formula, system, functional, remark, result
N2O on Cl/Ir(111) at an Cl precoverage of 7.8 atoms/nm², supercell area of 1.03 nm², optB88-vdW//rev-vdW-DF2, the same calculation in rev-vdW-DF2 missed its lab check on clean surfaces; the search may have missed a lower arrangement of the layer, binding energy to the surface (negative if bound) -0.23 eV
Al(acac)I2 adsorbate on Al-terminated NiAl(100), acac: acetylacetonate, RPBE//rev-vdW-DF2, the same calculation in rev-vdW-DF2 missed its lab check, "binding energy to the surface (negative if bound) -1.71 eV; formation energy (reference states: Al(s), CH4(g), H2O(g), HI(g), H2(g)) 0.81 eV"
"AlCl3 adsorbed on the Br-precovered (7.7 nm⁻²), Al/Sc-terminated Al3Sc(111) surface", supercell area of 1.16 nm², r2SCAN+rVV10//rev-vdW-DF2, the same calculation in rev-vdW-DF2 missed its lab check on clean surfaces, binding energy to the surface (negative if bound) -0.69 eV
CH3CH2OH adsorbed on Mo(110) precovered with 10.7 CO per nm², 1.12 nm² cell, RPBE//rev-vdW-DF2, the same calculation in rev-vdW-DF2 missed its lab check on clean surfaces, binding energy to the surface (negative if bound) 1.05 eV; ΔΔE_ads vs. clean surface (positive = weaker binding) 1.19 eV